Calculated properties

* initially bare Al(110), then modified (added F: 26.7 per nm²), recoil ejection of F from the surface, kick along the outward normal to the F atom, which has 2 F-Al bonds to the surface and is outermost, 0.90 nm² cell at 0 K: r2SCAN meta-GGA mean length of its F–Al bonds with the surface prior to the kick 1.82 angstrom, initial Bader charge of the F recoil atom -0.87 e, mean Bader charge on the bonded Al neighbors before the kick 2.56 e